According to DFT-r2SCAN, Mg7Si8O22(O2) in C2/m has a r2SCAN gap without the coupling of 4.02 eV.
According to DFT-r2SCAN, Ac5Bi2O10Cl in C2/m has a r2SCAN gap without the coupling of 3.21 eV.
At the DFT-r2SCAN level, Tl2TiI4Cl2 in C2/m shows a r2SCAN gap without the coupling of 1.04 eV.
According to DFT-r2SCAN, Ruddlesden–Popper K3Cd2F7 has a r2SCAN gap without the coupling of 4.28 eV.
According to DFT-r2SCAN, Hf3Ni4Sb2As2 in I-42m has a r2SCAN gap without the coupling of 0.52 eV.
At the DFT-r2SCAN level, C26H42Si2 in P-1 shows a r2SCAN gap without the coupling of 2.61 eV.
According to DFT-r2SCAN, KScSe2 in R-3m has a r2SCAN gap without the coupling of 1.72 eV.
At the DFT-r2SCAN level, C10H4I2 in P21/c shows a r2SCAN gap without the coupling of 2.78 eV.
At the DFT-r2SCAN level, SrSe2F10 in C2/c shows a r2SCAN gap without the coupling of 5.27 eV.
According to DFT-r2SCAN, germanium(IV) sulfate in C2/m has a r2SCAN gap without the coupling of 4.48 eV.
At the DFT-r2SCAN level, ordered Mg0.5Hg0.5O in C2/c shows a r2SCAN gap without the coupling of 2.42 eV.
At the DFT-r2SCAN level, RaMg2S3 in Immm shows a r2SCAN gap without the coupling of 2.68 eV.